First-principles data

crystal, system, theory, Wiberg bond order from Pt to the ligand's amine N, lowest Wiberg bond order from Pt to hydroxide, highest Wiberg bond order from Pt to hydroxide
neutral complex [Pt(C2H8N2)(OH)4] in water, "octahedral, singlet, ligand bound by 2 amine N; ligand, in any protonation state: ethylenediamine", ωB97M-V/SMD//B3LYP-D4 with no outer waters, 0.41, 0.46, 0.48